Computed values

Zr segregated to the coincidence interface between Mo(110) and TiN(001), 0.84 nm² of interface per solute atom, surface cell ratio 12:10, relative rotation 26.2°, residual TiN strain -1.9% / -4.1%
functional: r2SCAN meta-GGA
remark: not checked against measurements; an idealized interface, with no sites tried inside the TiN
segregation energy at the preferred site with respect to the substitutional position in bulk Mo (negative = exothermic): -0.81 eV

Na solute at the Σ5(310)[001] STGB in bcc Mo, substitutional at the most open Mo site, one solute per 0.78 nm²
functional: r2SCAN meta-GGA
remark: this method missed its lab check
impurity segregation energy with respect to the substitutional position in bulk Mo (negative = attractive): -0.68 eV